PBEsol ΔSCF on r2SCAN+rVV10 geometries predicts that a surface Mo atom (bonded to 10 Mo, and to 2 O of the adsorbate; 0.1 Å above the adsorbate-free surface's top heavy atom) beside reacted SO2 (split into 2 × O (on Mo) and S (on Mo)) on adsorbate-free Mo (110) facet (surface concentration Γ = 0.89 nm⁻²) (remark: other products may be lower) has an EB(Mo 3d5/2) (EF = 0, calibrated to one experimental line) of 228.12 eV and a XPS chemical shift of Mo 3d5/2 from the substrate component of 0.22 eV.